DFT results

Within r2SCAN+rVV10//rev-vdW-DF2, CH$_3$N(CH)CHCH(O)N(CH$_3$)CH$_3$ adsorbed on the Co(0001) surface (remark: the same calculation in rev-vdW-DF2 missed its lab check) is found to have a formation energy (against CH4(g), NH3(g), H2O(g) and H2(g)) of 6.83 eV.
Within HISS, the F_O defect in a-In-Ga-Zn-O with a cation ratio of In:Ga:Zn = 1:2:1 (for E$_F$ at the conduction band minimum and ½F$_2$ and ½O$_2$ reservoirs, at the oxygen site formerly bound to zinc at 1.87 and 1.91 Å and indium at 1.99 Å) (remark: a learned potential made the glass; not checked against measurements; one site in one model; the ion has left its site, so it's more like an interstitial near a neutral vacancy; includes a lasting rearrangement of the glass) is found to have a formation energy (charge -1) of -0.29 eV.
Within r2SCAN+rVV10//rev-vdW-DF2, HfCl adsorbed on Hf/N-terminated HfN(100) (remark: the same calculation in rev-vdW-DF2 missed its lab check) is found to have a formation energy (against Hf(s), HCl(g) and H2(g)) of -1.07 eV.
Within HSE06 (relaxed in HSE06), the F_O defect in a-In-Ga-Zn-O with a cation ratio of In:Ga:Zn = 2:1:1 (O position with first-shell Zn at 1.99, 2.02 Å and In at 2.15, 2.17 Å in the undefected host, E$_F$ at the CB minimum, (1/2)F$_2$ and (1/2)O$_2$ as energy references) (remark: a learned potential made the glass; not checked against measurements; one site in one model) is found to have a formation energy (charge +1) of -0.76 eV.
Within r2SCAN+rVV10//rev-vdW-DF2, Al/Ir-terminated IrAl(110) with adsorbed Al(CH$_2$CHCH$_2$)(C$_2$H$_5$) (remark: the same calculation in rev-vdW-DF2 missed its lab check) is found to have a formation energy (against Al(s), CH4(g) and H2(g)) of 2.02 eV.
Al/Sc-terminated Al$_3$Sc(111) with adsorbed CH$_3$C(CH)CH$_2$ was studied in r2SCAN+rVV10//rev-vdW-DF2 (remark: the same calculation in rev-vdW-DF2 missed its lab check), where its formation energy (against CH4(g) and H2(g)) equals 3.47 eV.
one added water molecule (whole or as two hydroxyls) in amorphous In-Ga-Zn oxide (In:Ga:Zn = 10:1:1) (at a site beside a void where it rests at charge 0 as two hydroxyls, with O bonded to In at 2.12 Å, In at 2.14 Å, and O bonded to In at 2.12 Å, In at 2.18 Å, Fermi level at the conduction band minimum, against water vapour) was studied in HSE06 (relaxed in HSE06) (remark: a learned potential made the glass; not checked against measurements, and a related check on crystals missed; without dispersion; one site in one model), where its formation energy (charge 0) equals -1.21 eV.
NH$_2$N adsorbed on the Ir(111) surface was studied in optB88-vdW//rev-vdW-DF2 (remark: the same calculation in rev-vdW-DF2 missed its lab check), where its formation energy (against NH3(g) and H2(g)) equals 1.06 eV.
fluorine incorporated in place of oxygen in the amorphous InGaZnO$_4$ network (for E$_F$ at the conduction band minimum and ½F$_2$ and ½O$_2$ reservoirs, at the oxygen site formerly bound to gallium at 1.89 and 1.89 Å and indium at 2.20 Å) was studied in HSE06 (relaxed in HSE06) (remark: a learned potential made the glass; not checked against measurements; one site in one model), where its formation energy (charge +1) equals -0.79 eV and its formation energy (charge -1) equals 0.51 eV.
Within rev-vdW-DF2, CC(CF$_3$)O adsorbed on the Rh(111) surface (remark: this method missed its lab check) is found to have a formation energy (against CH4(g), H2O(g), HF(g) and H2(g)) of 5.12 eV.
Within r²SCAN, a Si vacancy near the interface of SiO2 on Si(001) under 1.5% biaxial tension (distance to interface 1: 7.6 Å, within Si, site coordination: 4 Si, Fermi level: Si VBM, reference phase: Si) (remark: one site in one model; the defect moves or rebonds away from this site; not checked against measurements) is found to have a formation energy (charge -2) of 5.04 eV.
Within HSE06, interstitial H near the interface of SiO$_2$ on Si$_{0.75}$Ge$_{0.25}$(001) strained to Si (0.4 Å into the amorphous SiO2 from interface 1, bonded to 1 Si at charge +1, bonded to 1 Si at charge -1, Fermi level at the VBM of Si0.75Ge0.25, against H2 molecules) (remark: one site in one model; not checked against measurements) is found to have a formation energy (charge +1) of -0.32 eV.
Within HSE06 (relaxed in HSE06), O interstitial in amorphous In-Zn-O (In:Zn = 5:1) (at a site where it rests at charge 0 as a peroxide ion, with O bonded to In at 2.19 Å, In at 2.20 Å, In at 2.64 Å, and O bonded to In at 2.13 Å, In at 2.29 Å, Fermi level at the conduction band minimum, against ½O2) (remark: a learned potential made the glass; not checked against measurements, and a related check on crystals missed; one site in one model; includes a lasting rearrangement of the glass) is found to have a formation energy (charge 0) of 0.75 eV.
Within HISS, an interstitial O$_2$ molecule in a-InGaZnO of composition In:Ga:Zn = 4:2:3 (E$_F$ at CBM, vs. O$_2$(g), site bordering a void, molecular O$_2$ with S = 1 for q = 0, one O without metal bonds, the other with O–In bond length 2.58 Å) (remark: a learned potential made the glass; not checked against measurements, and a related check on crystals missed; without dispersion; one site in one model) is found to have a formation energy (charge 0) of 1.41 eV, a formation energy (charge -1) of 0.04 eV and a formation energy (charge -2) of -1.06 eV.
Within rev-vdW-DF2, Al(N(CH$_3$)$_2$)F bound to the Al termination of Al$_3$Ti(110) (remark: this method missed its lab check) is found to have a formation energy (against Al(s), CH4(g), NH3(g), HF(g) and H2(g)) of -1.47 eV.
Within r²SCAN, an isolated Cu adatom on an (100)-oriented fcc Cu surface (non-reconstructed surface) (remark: not checked against measurements) is found to have a formation energy (against the bulk) of 0.68 eV.
a near-interface C_Si defect in SiO$_2$/4H-SiC(1$\bar{1}$00) (2.0 Å into the 4H-SiC from interface 1, at a site bonded to 4 C, Fermi level at the VBM of 4H-SiC, against graphite and Si) was studied in r²SCAN (remark: one site in one model; not checked against measurements), where its formation energy (charge +1) equals 4.21 eV, its formation energy (charge 0) equals 4.48 eV, its formation energy (charge -1) equals 6.98 eV and its formation energy (charge -2) equals 10.13 eV.
Within optB88-vdW//rev-vdW-DF2, Ru(10$\bar{1}$1) slab with adsorbed cyclo[C(C(C)(CH$_2$))CCHC(CH$_3$)(O)CHCH] (remark: the same calculation in rev-vdW-DF2 missed its lab check) is found to have a formation energy (against CH4(g), H2O(g) and H2(g)) of 8.41 eV.
Within optB88-vdW//rev-vdW-DF2, adsorbed SiBrCl on Si–Ti-terminated C54-TiSi$_2$(131) (lattice constants ordered a < b < c) (remark: the same calculation in rev-vdW-DF2 missed its lab check; some starts fell apart, so it may be short-lived) is found to have a formation energy (against HCl(g), SiH4(g), HBr(g) and H2(g)) of -3.74 eV.
interstitial Cl in a non-crystalline In-Ga-Zn mixed oxide (In:Ga:Zn = 1:4:1 by moles of metal) (site where it relaxes to chloride at q = -1, with a Cl–Zn bond of 2.33 Å and a Cl–In bond of 2.71 Å, Fermi level at the CBM, referenced to ½Cl$_2$) was studied in HSE06 (remark: a learned potential made the glass; not checked against measurements; one site in one model), where its formation energy (charge -1) equals -1.10 eV.
Within optB88-vdW//rev-vdW-DF2, CCHCHCHC(C)CC adsorbed on Mo(321) (remark: the same calculation in rev-vdW-DF2 missed its lab check) is found to have a formation energy (against CH4(g) and H2(g)) of 7.15 eV.
atomic H adsorbed on Si-terminated NbSi2(10-12) was studied in r2SCAN+rVV10//rev-vdW-DF2 (remark: the same calculation in rev-vdW-DF2 missed its lab check), where its formation energy (against H2(g)) equals -0.54 eV.
Within r²SCAN, the N_O defect in a-In-Ga-Zn-O with a cation ratio of In:Ga:Zn = 2:3:1 (fourfold oxygen site, bonds before substitution 1.88 and 2.02 Å to Ga, 2.12 Å to Zn and 2.22 Å to In, ε$_F$ at the CBM, ½N$_2$ and ½O$_2$ as references) (remark: a learned potential made the glass; not checked against measurements, and a related check on crystals missed; one site in one model) is found to have a formation energy (charge +1) of 6.03 eV and a formation energy (charge -1) of 3.77 eV.
Within rev-vdW-DF2, TiCpCl2 adsorbed on N/Ti-terminated TiN(100) (remark: this method missed its lab check) is found to have a formation energy (against Ti(s), CH4(g), HCl(g) and H2(g)) of -0.04 eV.